Simulation summary

hexagonal La2Pt2GeAs (P-6m2) was studied in r²SCAN, where its shear modulus of elasticity equals 37.7 GPa, its modulus of elasticity equals 101 GPa, its Poisson's ratio equals 0.34, its ρ equals 9.90 g/cc, its K equals 101 GPa and its elastic anisotropy index Aᵁ equals 0.27.
tetragonal Sc4Pb2N (I4/mmm) was studied in r²SCAN, where its average Bader charge of Sc equals 1.51 e, its average Bader charge of Pb equals -2.00 e and its average Bader charge of N equals -2.04 e.
Within r²SCAN, monoclinic PaMoO5 (C2/c) is found to have an average Bader charge of Pa of 3.02 e, an average Bader charge of Mo of 2.68 e and an average Bader charge of O of -1.14 e.
Within r²SCAN, monoclinic YAgAu3 (P21/m) is found to have a Bader volume averaged over Y sites of 13.9 Å³, a Bader volume averaged over Ag sites of 17.9 Å³ and a Bader volume averaged over Au sites of 21.7 Å³.
Within r²SCAN+rVV10, Ta2PtTe6 (C2/m) (remark: metallic, and in good metals electrons carry most of the heat) is found to have a bulk-to-shear modulus ratio of 2.57, a longitudinal sound velocity of 2.55 km/s, a v_t of 1.29 km/s, an average elastic wave velocity v_m of 1.44 km/s, a Debye characteristic temperature of 143 K and a theoretical minimum κ_L of 0.31 W/m-K.
Within r²SCAN+U, monoclinic Mn3PaO8 (C2/m) is found to have a distance between the nearest manganese and oxygen atoms of 1.82 Å and a distance between the nearest protactinium and oxygen atoms of 1.99 Å.
cubic Tl2Pd2O7 (Fd-3m) was studied in r²SCAN, where its splitting of the top two valence bands equals 0.00 eV.
orthorhombic ZrGeSi (Cmcm) was studied in r²SCAN, where its average interband ε₂ between 800 and 2500 nm equals 36.
trigonal Cs2TbYS4 (P-3m1) was studied in r²SCAN+rVV10 shifted to the HSE06 gap (remark: 4f levels left out), where its absorption threshold for vertical transitions at α = 1 μm⁻¹ equals 3.75 eV, its calculated excess of the optical onset over the energy gap equals 0.66 eV, its absorption threshold for vertical transitions at α = 10 μm⁻¹ equals 3.90 eV, its direct-transition absorption coefficient α(589 nm) equals 0.00 per μm and its ideal solar conversion efficiency of a 0.5 micron thick PV cell without phonon-assisted absorption equals 0.3 %.
Within r²SCAN, monoclinic Dy5S7 (C2/m) is found to have an elastic constant C44 of 27.9 GPa, an elastic constant C55 of 42.3 GPa, an elastic constant C66 of 60.1 GPa, an elastic constant C15 of -6.5 GPa, an elastic constant C25 of -2.4 GPa and an elastic constant C35 of 1.0 GPa.
NiNbO4 (I41md) was studied in r²SCAN+U, where its net spin moment equals 0.17 μB per atom.
tetragonal Y2Pt2Ag (P4/mbm) was studied in r²SCAN, where its V/N equals 21.5 Å3/atom.
Within r²SCAN, orthorhombic Ru3Al2Ge (Cmmm) is found to have a wavelength of the dip in R(λ) of 640 nm and a minimum reflectance of the dip of 23 %.
orthorhombic LiCaCd2F8 (Pmmm) was studied in r²SCAN, where its net spin moment equals 0.08 μB per atom.
monoclinic PdReCl6 (C2/m) was studied in r²SCAN+rVV10 shifted to the HSE06 gap, where its n_∞ equals 2.19, its high-frequency dielectric constant equals 4.79, its index of refraction n for 589 nm light equals 2.24, its zero-frequency electronic birefringence Δn(0) equals 0.098, its birefringence (λ = 589 nm) equals 0.497 and its absorption threshold for vertical transitions at α = 1 μm⁻¹ equals 1.93 eV.
YIrSi3 (I4mm) was studied in r²SCAN, where its elastic constant C11 equals 223 GPa, its elastic constant C12 equals 78.3 GPa, its elastic constant C13 equals 99.9 GPa, its elastic constant C33 equals 255 GPa, its elastic constant C44 equals 66.5 GPa and its elastic constant C66 equals 55.5 GPa.
Within r²SCAN+U, K3Fe5F15 (Pbam) is found to have a n(K 3p) per atom summed over filled states of 6.0, a potassium 3p band centre (filled states only, Fermi level at zero) of -13.27 eV, a n(Fe 3d) per atom summed over filled states of 5.9, an iron 3d band centre (filled states only, Fermi level at zero) of -5.20 eV, a n(F 2p) per atom summed over filled states of 5.7 and a fluorine 2p band centre (filled states only, Fermi level at zero) of -5.37 eV.
cubic HfZrMoPt (F-43m) was studied in r²SCAN, where its reflectance at a wavelength of 450 nm equals 50 %, its reflectance at a wavelength of 550 nm equals 54 %, its reflectance at a wavelength of 633 nm equals 59 % and its reflectance at a wavelength of 650 nm equals 59 %.
cubic Y12Ni6Zn (Im-3) was studied in r²SCAN, where its log-log slope of magnetic moment versus volume equals 6.14 and its K equals 56.2 GPa.
Within r²SCAN, cubic Cu2CoGa (F-43m) is found to have a ΔH_f of -0.04 eV atom⁻¹.
Within r²SCAN+rVV10 shifted to the HSE06 gap, monoclinic C12H12Cl4N2O4 (C2/c) is found to have an index of refraction at 589 nm along a principal axis tilted 7° from a of 1.69, an index of refraction along b at a wavelength of 589 nm of 1.76 and a refractive index approximately perpendicular to (001) at a wavelength of 589 nm of 1.80.
Within r²SCAN, hexagonal ordered Hf2Se0.5S0.5 (P-6m2) is found to have a ΔH_f of -1.05 eV atom⁻¹.
Within r²SCAN, MgCu (Pm-3m) is found to have a reflectance at a wavelength of 450 nm of 81 %, a reflectance at a wavelength of 550 nm of 83 %, a reflectance at a wavelength of 633 nm of 74 % and a reflectance at a wavelength of 650 nm of 71 %.
Within r²SCAN, Au2Al2Sn (P63/mmc) is found to have a partial DOS of Au 5d states at E_F per eV and Au atom of 0.067, a partial DOS of Al 3p states at E_F per eV and Al atom of 0.26, a partial DOS of Sn 5s states at E_F per eV and Sn atom of 0.044 and a partial DOS of Sn 5p states at E_F per eV and Sn atom of 0.28.